First-principles data

- AlN in No. 136: r2SCAN shifted to the HSE06 gap direct-transition absorption onset at α = 1 × 10⁴ cm⁻¹ 5.33 eV, calculated absorption onset relative to the band gap 0.13 eV, direct-transition absorption onset at α = 10 × 10⁴ cm⁻¹ 6.22 eV, absorption coefficient at 589 nm from direct transitions 0.00 per μm, ideal solar cell efficiency for a 0.5 μm thick absorber with direct absorption only 0.0 %
- AuI4NaO12 in No. 14: r2SCAN shifted to the HSE06 gap direct-transition absorption onset at α = 1 × 10⁴ cm⁻¹ 3.67 eV, calculated absorption onset relative to the band gap 0.08 eV, direct-transition absorption onset at α = 10 × 10⁴ cm⁻¹ 4.04 eV, absorption coefficient at 589 nm from direct transitions 0.00 per μm, ideal solar cell efficiency for a 0.5 μm thick absorber with direct absorption only 0.6 %
- CdCl8Li3Na3 in No. 166: r2SCAN shifted to the HSE06 gap direct-transition absorption onset at α = 1 × 10⁴ cm⁻¹ 5.95 eV, calculated absorption onset relative to the band gap 0.32 eV, direct-transition absorption onset at α = 10 × 10⁴ cm⁻¹ 6.66 eV, absorption coefficient at 589 nm from direct transitions 0.00 per μm, ideal solar cell efficiency for a 0.5 μm thick absorber with direct absorption only 0.0 %
- ordered MnBr1.5Cl0.5 in No. 12: r2SCAN+U+rVV10 shifted to the HSE06 gap direct-transition absorption onset at α = 1 × 10⁴ cm⁻¹ 4.99 eV, calculated absorption onset relative to the band gap 0.87 eV, direct-transition absorption onset at α = 10 × 10⁴ cm⁻¹ 5.60 eV, absorption coefficient at 589 nm from direct transitions 0.00 per μm, ideal solar cell efficiency for a 0.5 μm thick absorber with direct absorption only 0.0 %